Simulation summary

DFT-r2SCAN run on ytterbium dicarbide (101) surface (I4/mmm, tetragonal), top layer a half layer of Yb, then C finished: surface energy σ = 1.79 J/m²
DFT-HSE06 run on Ga0.244In0.756As (F-43m, cubic), random substitutional alloy finished: calculated band-gap energy (incl. SOC) = 0.49 eV, calculated bowing parameter b of the energy gap = 0.49 eV
DFT-r2SCAN run on Ir3Ni4 (101) surface (I4/mmm, tetragonal), top layer a half layer of Ni, then a half layer of Ir, a half layer of Ni, Ir, Ni and Ni finished: surface energy σ = 2.52 J/m²
r2SCAN+rVV10 run on platinum(IV) oxide (R-3m, rhombohedral) finished: calculated bandgap in the monolayer limit = 2.12 eV, calculated Eg,dir (monolayer) = 2.61 eV, calculated monolayer bandgap with SOC = 2.14 eV
PBE0 run on monoclinic zirconium dioxide, Ca_{Zr}-Cl_{O} (remark: the host may rearrange around Ca_Zr–Cl_O(+3); Ca_Zr–Cl_O(+3) may not be converged; the host may rearrange around Ca_Zr(0); the host may rearrange around Cl_O(+3)) finished: complex binding energy for Ca_{Zr} (q = 0) + Cl_{O} (q = +3) → (Ca_{Zr}–Cl_{O}) (q = +3) (energy cost of separating the pair) = 0.87 eV
r2SCAN with HSE06 band edges run on Cu2SrBaSe2F2 (P4mm, tetragonal), V_{Cu} defect finished: charge-state transition level (−1/0) referenced to the VBM = 0.10 eV, charge-state transition level (−1/0) under the CBM = 2.43 eV
r2SCAN with HSE06 band edges run on In2ZnCu2S5 (Cm, monoclinic), V_{S} defect, 2a site at x = 0.5, y = 0, z = 0.77, growth conditions giving the lowest defect formation energy (remark: further charges may be stable) finished: defect formation energy with EF halfway between the VBM and CBM = 1.35 eV
r2SCAN+rVV10 run on In4CuAg3Te8 (101) surface (P-4, tetragonal), top layer AgCu, then 2 Te and Ag, from the bulk band edges finished: EA = 4.57 eV
DFT-r2SCAN run on Ca3Ti2O7 (I4/mmm), (001) surface, ending in O over Ca finished: isotropic surface stress f (tensile positive) = 1.4 N/m
DFT-r2SCAN run on copper zinc tin sulfide (I-42m, tetragonal), neutral V_{S} defect, sulfur-rich environment finished: defect formation enthalpy ΔHf = 1.99 eV
r2SCAN+rVV10 with HSE06 band edges run on Ba2OTe (P4/nmm, tetragonal), Tm_{Ba} defect, 2a site at x = 0.75, y = 0.25, z = 0, growth conditions giving the lowest defect formation energy finished: defect formation energy with EF halfway between the VBM and CBM = -0.79 eV
DFT-r2SCAN run on AgAlS2O8 (001) surface (C2/m, monoclinic), top layer a half layer of Ag, then O finished: calculated band gap at the surface = 3.12 eV